Computed values

r2SCAN+rVV10 predicts that a free-standing (001) film of 6 cation layers cut from polar orthorhombic (Pca21) Hf0.5Zr0.5O2 (polar axis c, Hf and Zr in alternate planes, 1×2 cell, with 2 × (OH⁻ added on the positive face and H⁺ added on the negative face) per 53 Å² cell) (remark: not checked against measurements) has a change from the bulk in the spacing between cation layers 1 and 2 (counted from the polarization's positive face) of -4.5 %, a change from the bulk in the spacing between cation layers 2 and 3 (counted from the polarization's positive face) of -0.4 %, a change from the bulk in the spacing between cation layers 3 and 4 (counted from the polarization's positive face) of -0.6 %, a change from the bulk in the spacing between cation layers 4 and 5 (counted from the polarization's positive face) of 0.6 % and a change from the bulk in the spacing between cation layers 5 and 6 (counted from the polarization's positive face) of 1.2 %. r2SCAN+rVV10 gives an unsupported 8-cation-layer (011) slab cleaved from ferroelectric o-HfO2 (Pca21) (c as the polar axis, uptake of 1 NH3 per surface in a 37 Å² cell) (remark: not checked against measurements; it may have no barrier to the lower form; only metastable) a change from the bulk in the spacing between cation layers 1 and 2 (counted from the polarization's positive face) of -19.0 %, a change from the bulk in the spacing between cation layers 2 and 3 (counted from the polarization's positive face) of 10.9 %, a change from the bulk in the spacing between cation layers 3 and 4 (counted from the polarization's positive face) of -3.3 %, a change from the bulk in the spacing between cation layers 4 and 5 (counted from the polarization's positive face) of 5.1 %, a change from the bulk in the spacing between cation layers 5 and 6 (counted from the polarization's positive face) of -4.4 % and a change from the bulk in the spacing between cation layers 6 and 7 (counted from the polarization's positive face) of 7.2 %. r2SCAN+rVV10 gives a free-standing (100) film of 6 cation layers cut from polar orthorhombic (Pca21) ZrO2 (polar axis c, with 1 × (O added as a peroxide) on each face per 26 Å² cell) (remark: not checked against measurements; it may have no barrier to the lower form; only metastable) a change from the bulk in the spacing between cation layers 1 and 2 (counted from the surface, mean of both faces) of 0.2 %, a change from the bulk in the spacing between cation layers 2 and 3 (counted from the surface, mean of both faces) of 0.7 % and a change from the bulk in the spacing between cation layers 3 and 4 (counted from the surface, mean of both faces) of 0.5 %. r2SCAN+rVV10 predicts that free-standing TiO2 in the rutile structure (P42/mnm, (001) slab, thickness = 10 cation layers) (2×2 cell, with 2 × (O replaced by 2 F) on each face per 84 Å² cell) (remark: not checked against measurements) has a change from the bulk in the spacing between cation layers 1 and 2 (counted from the surface, mean of both faces) of -29.2 %, a change from the bulk in the spacing between cation layers 2 and 3 (counted from the surface, mean of both faces) of 26.1 %, a change from the bulk in the spacing between cation layers 3 and 4 (counted from the surface, mean of both faces) of -19.9 %, a change from the bulk in the spacing between cation layers 4 and 5 (counted from the surface, mean of both faces) of 19.4 % and a change from the bulk in the spacing between cation layers 5 and 6 (counted from the surface, mean of both faces) of -17.6 %. r2SCAN+rVV10 predicts that an unsupported monoclinic θ-Al2O3(001) film (C2/m, 6 cation layers) (indexed on a 11.8 × 2.9 × 5.6 Å cell, 2×1 cell, with 2 × (O replaced by NH) on each face per 34 Å² cell) (remark: not checked against measurements) has a change from the bulk in the spacing between cation layers 1 and 2 (counted from the surface, mean of both faces) of 0.8 %, a change from the bulk in the spacing between cation layers 2 and 3 (counted from the surface, mean of both faces) of -0.3 % and a change from the bulk in the spacing between cation layers 3 and 4 (counted from the surface, mean of both faces) of -0.1 %.